Simulation summary

Compound  Case  Theory  Remark  Anisotropic ¹⁹³Ir hyperfine constant b (A∥ = a + 2b) [MHz]
baddeleyite (O2Zr)  Zr-site Ir, charge 0, spin 1/2, about C1 symmetry, nucleus: Ir with 6 O at 1.94 to 2.12 Å, part of the defect and with the most spin  PBEsol on HSE06 geometries  transition-metal guests' couplings missed their lab check; the orbital term is left out, and may be large; the isotropic part lacks core polarization  -21.0